## ordered Ta<sub>0.125</sub>Nb<sub>0.875</sub>N (Fmm2, orthorhombic)
PBEsol results
length of lattice vector a: 5.866 Å
lattice parameter b: 11.43 Å
unit-cell edge length c: 10.16 Å
density ρ: 9.198 g cm⁻³
average nearest-neighbour interatomic distance: 2.210 Å
min. Nb–1NN distance: 2.212 Å